Calculated properties

1. RbNaLi2S2 (P4mm): GGA-PBEsol stiffness matrix element C13 16.44 GPa, stiffness matrix element C33 31.37 GPa, stiffness matrix element C44 8.71 GPa, Voigt-Reuss-Hill Poisson ratio ν_VRH 0.266, vL (polycrystal) 4.246 km s⁻¹, transverse elastic wave velocity in the polycrystal 2.398 km s⁻¹
2. MgZn2S3 (Immm): GGA-PBEsol enthalpy of formation -0.86 eV atom⁻¹